Calculated properties

Compound; Space group; Method; Volume [Å³ per atom]
C10H17Cl4N3V; P-1; r2SCAN+rVV10; 11.0
Cs2 Mg1 S6 U2; C2/m; r2SCAN+rVV10; 30.2
Al3 Ni3 Sc1 Zr2; Amm2; r2SCAN; 15.8
Mg17CuAl11; Cm; r2SCAN; 19.4
Ca1 Cu1 Dy1 Se3; Cmcm; r2SCAN; 23.2
Ru12 Sc2 Si7; P-6; r2SCAN; 14.4
Am1 Na1 O2; I41/amd; r2SCAN; 14.8
V2O3F3; P1; r2SCAN+U; 12.4